Q: What does r²SCAN+D3(BJ) give for ordered Sr0.5Ca0.5Bi2O4 (space group Cm) ((100) plane strained biaxially by +1.2%)?
A: The lowest zone-centre optic mode frequency (negative when imaginary) is 33.15 cm⁻¹.

Task: estimate the r²SCAN result for Cs2PdH4 (space group I4/mmm).
Answer: calculated Eg 2.8 eV